Simulation summary

Crystal	Space group	Theory	Result
Zn2GeSiN4	I-4	HSE06	theoretical direct band gap 3.99 eV
Sc3Al5O12	Ia-3d	HSE06	theoretical direct band gap 5.87 eV
K2FeAlO4	Pca21	r2SCAN+U	theoretical direct band gap 3.57 eV
Cu4SnSiTe6	P1	HSE06	theoretical direct band gap 0.65 eV; theoretical energy gap including spin-orbit interaction 0.32 eV
NaCa12Sn4SbTe18	P4mm	HSE06	theoretical direct band gap 0.95 eV; theoretical energy gap including spin-orbit interaction 0.82 eV
Sr9In2As6Te3	C2/m	HSE06	theoretical direct band gap 1.54 eV; theoretical energy gap including spin-orbit interaction 1.45 eV
Sr2MnTiO6	P4/mmm	HSE06	theoretical direct band gap 2.37 eV
NiSnF8	C2/m	HSE06	theoretical direct band gap 2.85 eV; theoretical energy gap including spin-orbit interaction 2.48 eV
AgNiVO4	P4122	HSE06	theoretical direct band gap 2.87 eV; theoretical energy gap including spin-orbit interaction 2.72 eV
Cs2TeBrClF4	P21/c	HSE06	theoretical direct band gap 4.60 eV; theoretical energy gap including spin-orbit interaction 4.45 eV
MgCd2O3	P-3m1	HSE06	theoretical direct band gap 2.11 eV; theoretical energy gap including spin-orbit interaction 2.08 eV
KInGe4Se10	I-4	HSE06	theoretical direct band gap 2.87 eV; theoretical energy gap including spin-orbit interaction 2.61 eV